At the DFT-r2SCAN level, Mg on Si's site next to P on C's site in 4H-SiC [P63mc] (4H polytype, charge +1, nearly C3v symmetry, local vibrational mode: the highest of 3, mostly of atoms other than the defect's Mg, 2-fold degenerate, in a phonon gap) (remark: the ground state's spin is unsure) shows a share of the mode's kinetic energy (on a C 2.48 Å from the defect's Mg) of 0.66, a share of the mode's kinetic energy (on a nearby Si, the higher in share of 2 such) of 0.04 and a share of the mode's kinetic energy (on a nearby Si, the lower in share of 2 such) of 0.03.
According to DFT-r2SCAN, a P–B defect pair (P_N–B_Ga) in GaN (charge 0, Cs symmetry, local vibrational mode: the 3rd highest of 7, mostly of atoms other than the defect's B, in a phonon gap) has a share of the mode's kinetic energy (on a P 1.96 Å from the defect's B) of 0.57, a share of the mode's kinetic energy (on an N 1.64 Å from the defect's B, the higher in share of 2 such) of 0.08, a share of the mode's kinetic energy (on an N 1.65 Å from the defect's B) of 0.07, a share of the mode's kinetic energy (on a nearby Ga, the higher in share of 2 such) of 0.07, a share of the mode's kinetic energy (on a nearby Ga, the lower in share of 2 such) of 0.07 and a share of the mode's kinetic energy (on an N 1.64 Å from the defect's B, the lower in share of 2 such) of 0.05.